Simulation summary

Task: estimate the mBEEF result for the (11-20) surface of LaFe2Si (R3m) (5.9 Å film).
Answer: vacuum work function 3.59 eV

Task: estimate the GGA-PBEsol result for N at the O position (next to 1 Cr, 2 Ni and 1 Zn) in orthorhombic ZnCrNiO4 (Imma, orthorhombic) (1/16 substitution).
Answer: substitutional energy 2.66 eV

Task: estimate the HSE result for a neutral Pt vacancy (site 1 of 4) in Sr3Pt8Zn (Cm) (36-atom cell).
Answer: density of states within about 0.4 eV of the Fermi energy 0.365 states/eV per atom

Q: What does HSE give for a (001) slab of Zr3Au2Zn4 (~14 Å thick ({10-11} of the parent hexagonal lattice), outermost Zn replaced by Mg)?
A: The vacuum work function is 3.66 eV.

Task: estimate the LDA result for the (11-20) surface of UPt2Sn (P63/mmc) (10.3 Å film).
Answer: density of states within about 0.2 eV of the Fermi energy 2.036 states/eV per atom, near-E_F spin polarization 53.64 % and maximum spin magnetic moment on a single atom 1.889 Bohr magnetons

Q: What does WC give for Ca substituting for Ba in BaAg2Sb2 (Cmme) (1 in 6)?
A: The density of states within about 0.4 eV of the Fermi energy is 0.298 states/eV per atom.

Task: estimate the r²SCAN+SOC result for a neutral Pd vacancy (site 6 of 7) in Pd11In5 (P2/m) (32-atom cell).
Answer: density of states within about 0.4 eV of the Fermi energy 0.321 states/eV per atom

Q: What does r²SCAN+D3(BJ) give for a neutral W-site vacancy (next to 4 S and 2 Se) in monoclinic TaW3S7Se (Pm, monoclinic) (relative to the pure elements, supercell of 24 atoms)?
A: The formation energy E_f is 5.63 eV.

Q: What does HSE give for a (001) film of MgLa3Al (about 11 Å thick ({110} on the underlying tetragonal axes), with Lu for the outermost La)?
A: The calculated E_gap is 0.00 eV.

Q: What does HSE give for the (100) surface of Rb2RuCl5Br (I4mm) (7.0 Å film)?
A: The maximum spin magnetic moment on a single atom is 1.540 Bohr magnetons.

Q: What does GGA-PBEsol give for tetragonal CrW5Pt2 (P-4m2, tetragonal)?
A: The mass density is 18.78 g/cm^3, the average nearest-neighbor distance ⟨d_NN⟩ is 2.523 Å, the lattice parameter a is 4.960 Å, the c-axis lattice parameter is 4.891 Å, the average distance from Cr to its 14 nearest neighbors is 2.865 Å and the average distance from W to its 14 nearest neighbors is 2.870 Å.

Q: What does MS0 give for neutral He in an interstitial position in monoclinic TlAu3O6 (C2/m, monoclinic) (relative to the pure elements, supercell of 30 atoms) (remark: doubtful: it includes the strain energy of another functional's geometry)?
A: The formation energy E_f is 0.54 eV.

Q: What does r²SCAN give for hexagonal VMoN2 (P-6m2, hexagonal)?
A: The density of states within about 0.4 eV of the Fermi energy is 0.449 states/eV per atom.

Q: What does HSE give for Sr substituting for Ba (12-fold site) in Ba2Ta2O7 (Cmcm) (1 in 8)?
A: The calculated widest band gap in the vicinity of the Fermi level is 4.396 eV and the calculated E_gap (HOMO-LUMO) is 4.396 eV.

Q: What does WC give for a neutral La-site vacancy (site 2 of 2) in monoclinic La3Ag3Zn8 (C2/m, monoclinic) (relative to the pure elements, supercell of 28 atoms) (remark: doubtful: it includes the strain energy of another functional's geometry)?
A: The formation energy E_f is 4.08 eV.

Task: estimate the vdW-DF3-opt1 result for the (110) surface of Y2TeSe (P4mm) (14.5 Å film).
Answer: vacuum work function 3.14 eV